Simulation summary

r²SCAN predicts that Br substituting for F in K2TlGaF6 (R-3) (1 in 18) has an average distance from the dopant site to its nearest neighbor of 2.772 Å and a volumetric strain based on volume per atom of 3.776 %.

r²SCAN predicts that Si substituting for S (site 2 of 3) in Ag3PS4 (Pmn21) (1 in 16) has an average distance from the dopant site to its nearest neighbor of 2.274 Å and a volumetric strain based on volume per atom of -0.616 %.

r²SCAN predicts that S substituting for F (next to 1 V) in Cs2VF4 (I4/mmm) (1 in 20) (remark: not the ground state; doubtful: the run may have ended in a false, metastable or unconverged electronic or spin state) has an average distance from the dopant site to its nearest neighbor of 2.343 Å.

GGA-PBEsol gives P replacing O (site 2 of 3) in PbTiO3 (C2/c) (1/24 substitution) an average distance from the dopant site to its nearest neighbor of 2.421 Å and a volumetric strain based on volume per atom of -0.708 %.

r²SCAN gives Mo replacing Ti in Ti6Al2O (Fm-3m) (1/24 substitution) an average distance from the dopant site to its nearest neighbor of 2.216 Å and a volumetric strain based on volume per atom of -0.307 %.

r²SCAN predicts that P replacing N in Sr4CaB3N6 (Im-3m) (1/12 substitution) has an average distance from the dopant site to its nearest neighbor of 1.745 Å and a volumetric strain based on volume per atom of 4.884 %.

r²SCAN predicts that Se replacing N in CuBC4N4 (P-43m) (12.5% Se doping) (remark: doubtful: the cells may differ in a second way, such as a distortion that only some of them made, so their differences needn't come from the stated change) has an average distance from the dopant site to its nearest neighbor of 1.706 Å and a volumetric strain based on volume per atom of 1.912 %.